DFT results

TASK on r²SCAN+rVV10 geometries gives an MFM capacitor at V = 0 (film: Pca21 HfO$_2$ (111), both electrodes: Ru (0001)) (6 cation planes thick, hcp Ru strained to fit the film, abrupt single-domain model, polarization counted from cubic fluorite, with 1 O removed for each outermost cation at its top interface, polarized away from the top interface) (remark: not checked against measurements) an E$_⊥$ in the film (normal to the film plane, negative if opposing P) of 3.5 MV/cm. TASK on r²SCAN geometries predicts that ZnTe (F-43m) with Br on 6.25% of the Te sites (1.1×10²¹ cm⁻³) (periodic array of neutral dopants, at the undoped r2SCAN+rVV10 lattice, no spin-orbit coupling) (remark: not checked against measurements) has a host-core-aligned shift of the valence band maximum (VBM) with doping of -0.134 eV, a spectral weight retained by the valence band edge of 93 %, a Br share of the VB edge of 1.1 %, a ΔE$_{CBM}$ (doped minus undoped, host cores aligned) of -0.301 eV, an unfolded weight at the conduction band edge E$_c$ of 89 % and a Br contribution to the conduction band minimum of 3.6 %. LAK on r²SCAN geometries gives an O atom (bonded to 3 In and 1 Zn; 2.89 Å from the defect) at an O vacancy holding two H (charge +2; as one H on metal and a hydroxyl; the missing O was bonded to 2 In and 1 Ga; nearest metals Ga at 1.7 Å, In at 2.3 Å, In at 2.9 Å, In at 3.3 Å and Zn at 3.4 Å) in In-Ga-Zn oxide (amorphous, 3:1:1 metal atomic ratio) (remark: such values missed their lab check; a learned potential made the glass; includes a lasting rearrangement of the glass) a nuclear quadrupole coupling constant C_Q of ¹⁷O of 2.95 MHz. rev-vdW-DF2 gives an ordered monolayer of the carboxylic acid C9H18O2 (R-COOH → RCOO* + ½ H2, R = octyl) on bare Nb(110) (5.21 molecules per nm², 2 per cell) (remark: a carboxylate has bent over, and binds through its carbon too) a number of tail bonds in the gauche conformation of 0 per cell, an average number of bonds to the surface of 8.5 per molecule, a mean bond length between adsorbate O and surface Nb of 2.26 Å and a mean bond length between adsorbate C and surface Nb of 2.49 Å. PBEsol predicts that diffusion of the pair of substitutional Mn and a vacancy on Si sites in bulk C54 TiSi2 (remark: not checked against measurements) has a migration energy (E$_m$) of 0.74 eV. r²SCAN+rVV10 gives the band of the antisymmetric Hf-N stretch of N bonded to two C and Hf (mixed with the rock of CH3 bonded to C; 2 modes per cell) at the reacting site after the step Hf(NEtMe)4 → Hf(NEtMe)3* + NEtMe* on bare α-quartz SiO2(0001), closed by siloxane bridges (1.4 nm² cell) (remark: the product may have lower forms) an average bond length for the stretching mode of 2.044 Å, a Cartesian IFC between the bonded atoms in the bond direction of 17.6 eV/Å² and a contribution of the assigned motion to the band of 31 %. harmonic transition-state theory on rev-vdW-DF2 gives SiBrI* → SiI* + Br* on the Mo/Si-terminated (110) surface of tetragonal MoSi$_2$ (remark: this method missed its lab check on barriers; no saddle, as the path falls straight to the products) a log10 of the forward rate coefficient in s⁻¹ at 200 °C of 12.3, a log10 of the forward rate coefficient in s⁻¹ at 300 °C of 12.3, a log10 of the forward rate coefficient in s⁻¹ at 400 °C of 12.3 and a log₁₀(k_−1/s⁻¹), reverse step, per site with θ = 1 for each reacting adsorbate, T = 300 °C of 10.7. HSE06 predicts that an added F atom (bonded to 2 Ga at 1.93 to 1.99 Å with an angle of 102°; 2.2 Å into the amorphous InGa3Zn2O8 from the interface) at an O vacancy with added 2 F (charge 0; 2.4 Å into the amorphous InGa3Zn2O8 from the interface) in a stack of amorphous InGa$_3$Zn$_2$O$_8$ with an amorphous HfO$_2$ overlayer (remark: one small model of the interface) has an IAO-derived net atomic charge q(F) in the ground state of -0.47 e. r²SCAN ΔSCF on r²SCAN+rVV10 geometries gives a C atom (in C2H5S; bonded to 2 H, C and S) of reacted EtSH (split into C2H5S (on Al) and H (on O)) on hydroxyl-terminated alpha-Al$_2$O$_3$(1-102) with 4.1 terminal and 4.1 bridging OH groups per square nanometer (surface concentration Γ = 0.82 nm⁻²) (remark: its lab check passed, but had no case like this; other products may be lower) a C 1s core-level binding energy (CLBE, from the surface's pre-adsorption vacuum level, aligned to one measured peak) of 290.00 eV. HSE06 predicts that the C–Sr complex (C$_{O}$–Sr$_{Zr}$) in monoclinic ZrO$_2$ (charge -1, spin 1/2, on the O site with 3 Zr at a mean 2.09 Å, about C1 symmetry, nucleus: O with 4 Zr at 2.13 to 2.27 Å, 2.71 Å from the atom with the most spin) has a ¹⁷O principal hyperfine coupling constant (smallest in magnitude) of -3.78 MHz, a ¹⁷O HFC principal value A$_{ii}$ (second largest in magnitude) of -3.96 MHz, a ¹⁷O A-tensor eigenvalue of largest magnitude of -9.43 MHz and a core-polarisation term of the isotropic ¹⁷O HFCC of 1.24 MHz. DD-RSH-CAM predicts that interstitial Mn in AlSb (F-43m) (remark: this charge state isn't settled) has a shortest Mn–Sb separation, defect charge +2 of 2.76 Å and a shortest Mn–Al separation, defect charge +1 of 2.80 Å. r2SCAN gives the (10-10) hexagonal ZrB$_2$ surface (P6/mmm, hexagonal) (AlB$_2$-type, stepped cut, slab 16.5 Å, a × b = 3.17 × 7.10 Å, B 2.41 Å deeper than the outermost atom) (remark: r2SCAN probably overstates the clean faces' magnetism) a QTAIM atomic charge of -0.82 e, a closest B–B separation of 1.823 Å and an atomic moment μ$_{at}$ of 0.00 μ_B. r2SCAN gives an In atom (bonded to 6 O; 3.65 Å from the defect) at an O vacancy with one H 2.1 Å away (charge -1; as H on metal; the missing O was bonded to 2 In and 1 Ga; the metals nearest to the vacant site are Ga at 1.6 Å, In at 2.0 Å, In at 2.2 Å, In at 3.7 Å and Ga at 3.7 Å) in amorphous In-Ga-O with In:Ga = 1:1 (remark: such values missed their lab check, which had only other elements; a learned potential made the glass; it may ionize in a larger cell; metals trap two of the electrons, and in HSE06 such forms are almost never as stable as charge +1) a QCC C_Q for In-115 of 193 MHz and an asymmetry parameter of the nuclear quadrupole interaction of 0.59. HSE06 + transition-state theory with a kT/h prefactor predicts that an O vacancy close to the SiO$_2$/GaN interface for the two polar orientations of GaN (6.1 Å into the amorphous SiO2 from interface 1, the Ga face, (0001), of GaN against SiO2, total charge 0, reaction: Si-Si + a free H atom → Si• + H-Si, or a bridge of H) (remark: one path at one site in one model; not checked against measurements) has a decadic logarithm of the ZPVE-corrected rate constant of the reverse reaction in s⁻¹ at 125 °C of -10.1 and a decadic logarithm of the ZPVE-corrected rate constant of the reverse reaction in s⁻¹ at 400 °C of -0.5. HSE06 gives interstitial O near the interface of SiO2 on Si0.75Ge0.25(110) strained to Si (3.3 Å into the amorphous SiO2 from interface 1, bonded to 2 Si at charge 0, bonded to 2 Si at charge -2) (remark: one site in one model; shallow levels aren't counted; its rebonding leaves an atom further out short of a bond) a stable charge state at the VBM of Si$_{0.75}$Ge$_{0.25}$ of 0.00 e and a q (E$_F$ at Si$_{0.75}$Ge$_{0.25}$ CBM) of -1 e. RPBE//rev-vdW-DF2 gives the reaction AlFI* → AlF* + I* on Al-terminated D023-ZrAl3(110) an activation energy from the adsorbed reactant of 0.14 eV. r2SCAN predicts that R-3c α-Ga$_2$O$_3$ with 1.56% Sb_Ga (Sb concentration 6.5×10²⁰ cm⁻³) (regularly spaced neutral dopants, constrained to the pristine r2SCAN cell, no SO coupling) (remark: not checked against measurements; one dopant per cell can't show mixed charge states) has a free carriers per dopant in the host bands of 0.00. HSE06 ΔSCF on r²SCAN+rVV10 geometries gives a surface Zn atom (bonded to 3 O, and to Cl of the adsorbate; 1.3 Å below the adsorbate-free surface's top heavy atom) beside reacted Si2Cl6 (split into Cl5Si2 (on O) and Cl (on Zn)) on (0001)-oriented wurtzite-phase ZnO, surface-hydroxylated to 5.6 bridging OH groups/nm² (surface concentration Γ = 0.92 nm⁻²) (remark: its lab check passed, but had no case like this; the slab has an unscreened polarization field; the slab's own field lowers the top's lines by roughly 0.2 eV against the substrate's; other products may be lower) an E$_B$(Zn 2p3/2) − E$_B$(substrate Zn 2p3/2) of 0.39 eV. r2SCAN gives an O atom (bonded to 2 In and 1 Zn; to 3 In and 1 Zn without the defect; 1.63 Å from the defect) at an O vacancy (charge 0; the missing O was bonded to 3 In and 1 Zn; nearest metals In at 2.0 Å, In at 2.1 Å, In at 2.5 Å, Zn at 2.8 Å and In at 3.0 Å) in amorphous In-Zn-O with In:Zn = 2:1 (remark: such values missed their lab check; a learned potential made the glass; it may ionize in a larger cell) a nuclear quadrupole coupling constant C_Q of ¹⁷O of -4.51 MHz and an asymmetry parameter of the nuclear quadrupole interaction of 0.88. rev-vdW-DF2 gives the reaction MoO2Br2(g) + 1/2 H2(g) + NH3(g) → MoN(s) + Br2(g) + 2 H2O(g) (remark: this method missed its lab check, putting depositions too far uphill) an E$_{elec}$(products) − E$_{elec}$(reactants) of 1.22 eV, a Δ$_r$G at 200 °C, p$_i$ = 1 bar for every gas of 1.06 eV, a Δ$_r$G at 300 °C, p$_i$ = 1 bar for every gas of 1.02 eV and a Δ$_r$G at 400 °C, p$_i$ = 1 bar for every gas of 0.98 eV. HSE06-D3(BJ)//r²SCAN+rVV10 gives the reaction Sn* + 4 Htfac(g) → Sn vacancy holding 4 H + Sn(tfac)4(g) (tfac = trifluoroacetylacetonate) at a top Sn atom (originally bonded to 5 O) on clean (110) facet of rutile-structured SnO$_2$ (1.29 nm² surface cell) (remark: r2SCAN+rVV10 missed its lab check on which materials etch; sensitive to the slab's thickness) an overall reaction energy per atom removed of -1.09 eV. HSE06 gives the N–N complex (N$_{O}$–N$_{O}$) in HfZrO$_4$ (Pc, monoclinic) (polar orthorhombic phase, Hf and Zr in alternate (001) planes, charge +1, spin 1/2, on the O site with 1 Hf and 2 Zr at a mean 2.11 Å and the O site with 1 Hf and 2 Zr at a mean 2.11 Å, about C1 symmetry, nucleus: Hf with 6 O at 2.04 to 2.25 Å and 1 N at 2.34 Å, 3.18 Å from the atom with the most spin) a Voronoi atomic spin population ρ of 0.036 electrons, a local s-channel spin population (PAW-sphere projection) of 0.002 electrons, an atomic p spin population ρ$_p$ (PAW sphere) of 0.003 electrons and an integrated d spin density inside the atomic PAW sphere of 0.027 electrons. DD-PBE0 on HSE06 geometries gives B on Al's site next to Sc on Al's site in wurtzite AlN (P63mc) (charge +1, spin 1/2, about Cs symmetry, nucleus: Al with 4 N at 1.87 to 1.93 Å, 1.93 Å from the atom with the most spin) a ²⁷Al quadrupolar coupling constant of 6.26 MHz and a Voronoi atomic spin population ρ of 0.001 electrons. HSE06 gives a Ni interstitial (Ni$_{i}$) in monoclinic HfO$_2$ (P2$_1$/c, monoclinic) (total magnetic moment 1 μB for q = +3 and 0 μB for q = +2) a mass-weighted lattice relaxation ΔQ between the +3 and +2 charge states of 2.44 amu^½ Å and a peak atomic displacement for the +3/+2 charge-state pair of 0.21 Å. r²SCAN+rVV10 gives one Co adatom on graphene stretched biaxially by 1.5% (remark: functionals disagree on its spin) an adatom–C bond length (shortest) at the most stable site of 2.22 Å, an adatom height at the lowest-energy site, relative to the outermost atom of the clean surface of 1.68 Å, a Bader charge in the most favourable adsorption site of 0.45 e and a Hirshfeld spin moment (absolute value) of the adsorbed atom at its global-minimum adsorption site of 2.50 μ_B. r²SCAN on r²SCAN+rVV10 geometries gives a C atom (in C2H5; bonded to 3 H and C) of the adsorbed product of the step GaEt3 → GaEt2* + Et* on clean (100)-oriented TiN surface (surface concentration Γ = 0.86 nm⁻²) (remark: the product may have lower forms) a Bader atomic charge q(C) in the electronic ground state of 0.04 e, a net Bader charge of the core-ionized carbon atom, core-hole charge included of -1.11 e and a core-hole-induced increase in the adsorbate's Bader electron count (overestimates CT) of 0.51. LAK on r²SCAN geometries predicts that an O atom (bonded to 2 In, 1 Ga and 1 Zn at 1.87 to 2.34 Å) in In-Ga-Zn oxide (amorphous, 1:3:2 metal atomic ratio) (no defects, quench #6) (remark: such values missed their lab check; a learned potential made the glass; the sign means little, as η is near 1) has a nuclear quadrupole coupling constant C_Q of ¹⁷O of 2.31 MHz. r2SCAN predicts that an O atom (bonded to 1 In, 1 Ga and 1 Zn; 2.75 Å from the defect) at interstitial H (charge +1; as a hydroxyl; nearest metals Zn at 2.3 Å, Zn at 2.4 Å, Ga at 2.8 Å, Zn at 3.1 Å and Ga at 3.2 Å) in In-Ga-Zn oxide (amorphous, 1:1:2 metal atomic ratio) (remark: such values missed their lab check; a learned potential made the glass) has a nuclear quadrupole coupling constant C_Q of ¹⁷O of 5.67 MHz and an asymmetry parameter of the nuclear quadrupole interaction of 0.57. rev-vdW-DF2 gives the band of the umbrella of CH3 bonded to Si (3 modes per cell) at the reacting site after the step O-H* + SiMe3(NMe2) → O-SiMe3* + HNMe2 on hydroxylated hexagonal La$_2$O$_3$(0001) at a coverage of 10.0 OH per nm² (cell area 1.2 nm²) (remark: such values missed their lab check in r2SCAN+rVV10; one of several forms of this termination; the product may have lower forms) an intensity-weighted centroid of the harmonic frequencies of 1229 cm⁻¹. transition-state theory on rev-vdW-DF2//r²SCAN+rVV10 predicts that the reaction N-SiH(NH2)(NMe2)* + NH3 → N-SiH(NH2)2* + HNMe2 (co-reactant's ligand exchange; following N-H* + SiH(NMe2)3 → N-SiH(NMe2)2* + HNMe2 and then N-SiH(NMe2)2* + NH3 → N-SiH(NH2)(NMe2)* + HNMe2; the grafted Si is bonded to one NH of the surface) on β-Si$_3$N$_4$(0001) slab with 6.0 NH$_2$ and 6.0 NH surface sites per nm² (1.50 nm² supercell) (remark: r2SCAN+rVV10 missed its lab check on barriers) has a lg(k/s⁻¹) for passage over the barrier from the adsorbed state at 300 °C of -0.1 and a lg(k/s⁻¹) for passage over the barrier from the adsorbed state at 400 °C of 1.5. LDA gives Ba-deficient perovskite BaTiO$_3$ with 1 Ba-site vacancy and 2 Ba-site Nd per 8 f.u. (most favorable arrangement found, cell and ions relaxed, space group P4mm, referred to pseudo-cubic axes a ≤ b ≤ c) (remark: the same calculation in r2SCAN+rVV10 missed its lab check; the cell is polar, so this may be a frozen ferroelectric's response) a wavenumber of the soft transverse optical phonon polarised along a of 57 cm⁻¹, a soft phonon frequency for polarization along b of 57 cm⁻¹, a soft-mode wavenumber along c of 72 cm⁻¹, a fraction of the a-axis ionic permittivity due to the soft mode of 0.72, a soft-mode dielectric strength normalised to the sum over all polar phonons (E ∥ b) of 0.72 and a soft-mode fraction of the ionic dielectric constant along c of 0.27. harmonic transition-state theory on optB88-vdW//rev-vdW-DF2 predicts that the reaction SiH2Cl2* → SiHCl2* + H* on Ni/Si-terminated NiSi(111) precovered with 8.6 CO per nm² (1.16 nm² cell) (remark: the same calculation in rev-vdW-DF2 missed its lab check on clean surfaces' barriers; the surface itself rearranges; the barrier may be too high, as the path starts above the reactants' lowest state) has a log10 of the forward rate coefficient in s⁻¹ at 200 °C of -3.9, a log10 of the forward rate coefficient in s⁻¹ at 300 °C of -1.2 and a log10 of the forward rate coefficient in s⁻¹ at 400 °C of 0.7.